First-principles data

* zincblende GaAs (space group F4̄3m), vacancy-C pair (V_As–C_As), charge -1, spin 1/2, about C1 symmetry, nucleus: As with 4 Ga at 2.44 to 2.51 Å, 2.48 Å from the atom with the most spin: hybrid DFT (HSE06) (remark: this charge is never the stable one; the isotropic part lacks core polarization; in a test radical the isotropic part was over 25% off the all-electron value) principal ⁷⁵As hyperfine value (smallest in size) 101 MHz, principal ⁷⁵As hyperfine value (middle in size) 106 MHz, principal ⁷⁵As hyperfine value (largest in size) 158 MHz